compound & space group & case & functional & remark & result \\
\hline
Pd7CuP2 & Fmmm & Au substituting for Pd (12-fold site), 1 in 21 & rev-vdW-DF2 & - & average DOS within approximately ±0.4 eV of the Fermi level 0.466 states/eV per atom \\
B2 RuAl & Pm-3m & Al-site Zr (Zr$_{Al}$), 1 in 16 & DFT (r2SCAN) & - & average DOS within approximately ±0.4 eV of the Fermi level 0.729 states/eV per atom \\
Ti$_8$C$_4$N$_3$O & R-3m & neutral Ti-site vacancy (V$_{Ti}$) (next to 3 C, 2 N and 1 O), 32-atom cell & DFT (r2SCAN) & - & average DOS within approximately ±0.4 eV of the Fermi level 0.272 states/eV per atom \\
Ir$_3$Si & I4/mcm & Si-site Zn (Zn$_{Si}$), 1 in 8 & hybrid DFT (HSE06) & - & average DOS within approximately ±0.4 eV of the Fermi level 0.421 states/eV per atom \\
Al$_8$C$_3$N$_4$ & R-3m & - & HISS & - & average DOS within approximately ±0.4 eV of the Fermi level 0.064 states/eV per atom \\
Zr$_2$PdNi$_3$Al$_2$ & P3m1 & neutral Ni-on-Al antisite defect (Ni$_{Al}$) (next to 6 Ni), 32-atom cell & hybrid DFT (HSE06) & - & average DOS within approximately ±0.4 eV of the Fermi level 0.469 states/eV per atom \\
U$_4$Ir$_4$GaSn & P4/m & - & PBEsol+SOC & doubtful & average DOS within approximately ±0.4 eV of the Fermi level 1.865 states/eV per atom; largest on-site spin moment 0.490 Bohr magnetons; magnitude of the largest atomic orbital magnetic moment 0.853 Bohr magnetons; ΔE$_{mix}$ vs. P4/mbm U$_2$Ir$_2$Sn and P4/mbm U$_2$Ir$_2$Ga -2.871 meV atom⁻¹ \\
NbGeAs & P4/nmm & neutral Ge self-interstitial (Ge$_{i}$), 24-atom cell & hybrid DFT (HSE06) & - & average DOS within approximately ±0.4 eV of the Fermi level 0.295 states/eV per atom \\
Fe2P-type Pt$_2$Ge & P-62m & Pt-site Pd (Pd$_{Pt}$) (10-fold site), 16.7% Pd & DFT (r2SCAN) & doubtful & average DOS within approximately ±0.4 eV of the Fermi level 0.253 states/eV per atom \\
2Ha-TaSe$_2$ & - & - & DFT (r2SCAN) & - & average DOS within approximately ±0.4 eV of the Fermi level 0.629 states/eV per atom \\
La6AuGa & C2/m & Zn substituting for Ga, 1 in 4 & HISS & doubtful: the cells may differ in a second way, such as a distortion that only some of them made, so their differences needn't come from the stated change & average DOS within approximately ±0.4 eV of the Fermi level 1.020 states/eV per atom \\
Ni$_5$Si$_2$ & Cccm & neutral Ni-site vacancy (V$_{Ni}$) (13-fold site), 28-atom cell & DFT (PBEsol) & doubtful: it relaxed to a cell whose proportions differ from the given one's by over 8% & average DOS within approximately ±0.4 eV of the Fermi level 0.593 states/eV per atom \\